DFT results

β-Si₃N₄(0001) with a mixed termination of 6.0 OH nm⁻² and 6.0 NH nm⁻², etch step (*N)2(*NH)Si(OH) + HF(g) + NH3(g) → (*N)2SiF(OH)···*NH2 + NH3(g) (HF adding across the Si-N back bond (to *NH), with NH3 as the proton's relay), 1.50 nm² slab model; r2SCAN+rVV10 (remark: the saddle covers only a later part of the step; the surface is metastable, as it has a lower form); zero-point energy correction to the TS energy with respect to the isolated reactants 0.23 eV
non-crystalline GeSe₂, reaction Ge-Se + H2O → Ge-OH + H-Se of one molecule with one Ge-Se bond, single typical site: bond length 2.39 Å, Ge under attack with 4 Se neighbors, departing Se with 2 Ge neighbors and a bond angle of 78°; r2SCAN+rVV10 (remark: a learned potential made the glass; the highest of 2 saddles); zero-point energy (ZPE) contribution to the transition state energy, referenced to the isolated molecule and the empty glass 0.05 eV
2×1-reconstructed Si(100) with each dimer atom terminated by one H, reaction Si-H* + Co(iPr-amd)2 → Si-Co(iPr-amd)* + HiPr-amd (ligand exchange on a hydrogen-ended surface; iPr-amd = N,N'-diisopropylacetamidinato), lateral cell area of 1.18 nm²; r2SCAN+rVV10 (remark: a structure isn't fully relaxed; crowded by its periodic images); ZPE correction to the transition state energy, referenced to the separated reactants -0.07 eV
non-crystalline Hf₂Si₂O₅N₂, reaction Si-O + H2 → Si-H + H-O of one molecule with one Si-O bond, at one 1.63 Å bond picked for a low product, with the attacked Si bonded to 1 O and 3 N, and the leaving O to 1 Si and 2 Hf at angles of 123° and 126° to the bond; r2SCAN+rVV10 (remark: a learned potential made the glass; the highest of 2 saddles; a higher saddle may lie on the way); zero-point energy (ZPE) contribution to the transition state energy, referenced to the isolated molecule and the empty glass 0.28 eV
non-crystalline WO₃, reaction W-O + NH3 → W-NH2 + H-O of one molecule with one W-O bond, typical site: r(W–O) = 1.7 Å, attacked W bonded to 5 O, leaving O bonded to 1 W; r2SCAN+rVV10 (remark: a learned potential made the glass; its cells are open ones, with large voids; the attacked bond doesn't fully break); zero-point energy (ZPE) contribution to the transition state energy, referenced to the isolated molecule and the empty glass -0.05 eV; change in zero-point energy on reaction (from the free molecule and the empty glass) 0.05 eV
amorphous GeS2, reaction S-S + H2 → S-H + H-S of one molecule with one S-S bond, at one 2.06 Å bond picked for a low transition state, for a low product and as typical, with the attacked S bonded to 1 S and 1 Ge, and the leaving S to 1 S and 1 Ge at an angle of 101° to the bond; r2SCAN+rVV10 (remark: a learned potential made the glass; other bonds change too); zero-point energy (ZPE) contribution to the transition state energy, referenced to the isolated molecule and the empty glass 0.08 eV
hydroxylated HfO₂ (monoclinic) (1̄11), 2.3 terminal + 2.3 bridging OH/nm^2, reaction O-H* + WCl5 → O-WCl4* + HCl (first ligand exchange), lateral cell area of 1.31 nm²; r2SCAN+rVV10; ZPE correction to the transition state energy, referenced to the separated reactants -0.11 eV; zero-point vibrational contribution to the energy of reaction, from isolated reactants to isolated products -0.10 eV
fluorinated tetragonal (rutile) SnO₂(110) with surface densities of 4.7 nm⁻² terminal F and 4.7 nm⁻² bridging F, etch step *SnF2 + HCl(g) → *SnF2-Cl + H (on 1 O) (HCl splitting its H-Cl bond), site Sn initially bonded to O at 2.02, 2.02, 2.03, 2.03 Å and F at 2.08, 2.08 Å, 1.29 nm² cell; r2SCAN+rVV10 (remark: sensitive to the slab's thickness); zero-point energy correction to the TS energy with respect to the isolated reactants 0.02 eV; ZPE correction to the reaction energy (separated reactants → product) 0.13 eV
Si₂₈B₆P₄O₇₅ model of BPSG with three B and two P for every 14 Si, reaction Si-O + CH3OH → Si-OCH3 + H-O of one molecule with one Si-O bond, single typical site: bond length 1.61 Å, Si under attack with 4 O neighbors, departing O with 2 Si neighbors and a bond angle of 137°; r2SCAN+rVV10 (remark: the glass is a bond-switching model; the highest of 2 saddles); zero-point energy (ZPE) contribution to the transition state energy, referenced to the isolated molecule and the empty glass 0.02 eV
non-crystalline GeO₂, reaction Ge-O + CH3OH → Ge-OCH3 + H-O of one molecule with one Ge-O bond, single typical site: bond length 1.76 Å, Ge under attack with 4 O neighbors, departing O with 2 Ge neighbors and a bond angle of 116°; r2SCAN+rVV10 (remark: a learned potential made the glass; the highest of 2 saddles; a higher saddle may lie on the way); zero-point energy (ZPE) contribution to the transition state energy, referenced to the isolated molecule and the empty glass -0.02 eV
α-cristobalite SiO₂(101) surface with a single-silanol density of 4.9 nm⁻², reaction O-GaEt2* + O3 → O-GaEt(CH2CH2-OOOH)* (oxidant's insertion; following O-H* + GaEt3 → O-GaEt2* + C2H6; the grafted Ga is bonded to one O and one OH of the surface), lateral cell area of 1.63 nm²; r2SCAN+rVV10; ZPE correction to the transition state energy, referenced to the separated reactants -0.11 eV; zero-point energy correction to the reaction energy from the separated reactants to the product 0.15 eV
amorphous hydrogenated carbon (a-C:H) containing 36 at.% hydrogen (C₉₆H₅₄ model), reaction C-C + HBr → C-Br + H-C of one molecule with one C-C bond, at one 1.58 Å bond picked for a low transition state, with the attacked C bonded to 4 C, and the leaving C to 1 H and 2 C at angles of 110° and 125° to the bond; r2SCAN+rVV10 (remark: the glass is a bond-switching model; a higher saddle may lie on the way); zero-point energy (ZPE) contribution to the transition state energy, referenced to the isolated molecule and the empty glass 0.19 eV